DFT results

formula; space group; theory; remark; bulk over shear modulus; longitudinal sound speed [km/s]; transverse sound speed [km/s]; mean sound speed [km/s]; Debye temperature [K]; minimum lattice thermal conductivity [W/(m K)]
triclinic C28H16Cu2F8N2O10; P-1, No. 2; r2SCAN+rVV10; -; 2.45; 4.17; 2.14; 2.40; 333; 1.0
orthorhombic gadolinium manganese boride Gd3MnB7; Cmcm, No. 63; r2SCAN meta-GGA; metallic, and in good metals electrons carry most of the heat; 1.18; 6.52; 4.11; 4.53; 593; 1.6
monoclinic C8H8O6Zn; C2/c, No. 15; r2SCAN+rVV10; -; 2.99; 4.46; 2.15; 2.41; 343; 1.1
LaTa2O5N; P21; r2SCAN meta-GGA; -; 1.96; 5.97; 3.29; 3.67; 463; 1.3
orthorhombic Mg3Zr2In3 intermetallic; Pmmm, No. 47; r2SCAN meta-GGA; metallic, and in good metals electrons carry most of the heat; 1.40; 5.03; 3.04; 3.36; 361; 0.80
tetragonal W5NiIr4 intermetallic; P4/mmm, No. 123; r2SCAN meta-GGA; metallic, and in good metals electrons carry most of the heat; 1.84; 5.44; 3.05; 3.40; 414; 1.1
triclinic Eu2(C2O4)(HPO3)2·4H2O; P-1, No. 2; r2SCAN meta-GGA; -; 1.96; 4.67; 2.57; 2.87; 386; 1.1
orthorhombic lithium manganese chromium oxide LiMnCrO4; Imma, No. 74; r2SCAN+U; -; 1.81; 7.55; 4.26; 4.74; 658; 1.9
ErMoO4Cl; C2/m; r2SCAN meta-GGA; -; 3.92; 4.67; 2.04; 2.30; 267; 0.74
rhombohedral BaMgPdZn intermetallic; R3m, No. 160; r2SCAN meta-GGA; metallic, and in good metals electrons carry most of the heat; 2.89; 3.38; 1.64; 1.85; 185; 0.42
Mg5ZrZn6; Cmmm; r2SCAN meta-GGA; metallic, and in good metals electrons carry most of the heat; 2.18; 4.69; 2.50; 2.80; 321; 0.80
hexagonal platinum arsenide Pt2As; P63/mmc, No. 194; r2SCAN meta-GGA; metallic, and in good metals electrons carry most of the heat; 3.44; 4.16; 1.90; 2.15; 248; 0.67
monoclinic magnesium palladium fluoride Mg2PdF8; C2/m, No. 12; r2SCAN meta-GGA; -; 2.46; 5.50; 2.82; 3.16; 416; 1.2
LuPdGe; Imm2; r2SCAN meta-GGA; metallic, and in good metals electrons carry most of the heat; 2.39; 4.20; 2.18; 2.43; 274; 0.68
monoclinic NiO8P2Sn; P21/m, No. 11; r2SCAN+U; -; 1.15; 5.42; 3.44; 3.78; 498; 1.3
Ni8Si; I4/mmm; r2SCAN meta-GGA; metallic, and in good metals electrons carry most of the heat; 2.26; 6.37; 3.36; 3.75; 511; 1.5